Computed values

monoclinic HfO2 (space group P21/c), Zr on Hf's site, net spin 0 μB at charge 0 and 1 μB at charge -1; HSE (remark: from an extrapolated curve; such values missed their lab check); Franck–Condon relaxation energy in charge state -1 after a vertical transition from charge state 0 0.71 eV; Huang–Rhys factor S for relaxation in charge state -1 from the geometry of charge state 0 15